Computed values

When Mg3Ag4Al2 (space group #12) is calculated with r2SCAN, the reflectance (450 nm) is 73 %, the reflectance (550 nm) is 68 %, the reflectance (633 nm) is 66 % and the reflectance (650 nm) is 66 %.
We ran r2SCAN+rVV10 on Ba3Ca3As2P4 (space group #189) and found that its bulk modulus is 47 GPa.